Task: estimate the MACE-MPA-0 (machine-learned potential) result for Ag2SiSe3 in No. 14.
Answer: energy of formation -0.28 eV/atom

Q: What does r2SCAN+rVV10 give for RbLi2BrCl2 in Immm?
A: The energy of formation is -2.11 eV/atom.

Task: estimate the LDA result for MoNbS4 in No. 59 (remark: doubtful: it includes the strain energy of another functional's geometry).
Answer: energy of formation -1.22 eV/atom

Q: What does SevenNet-l3i5 (machine-learned potential) give for La4ZnAg2Ga in No. 166?
A: The energy of formation is -0.36 eV/atom.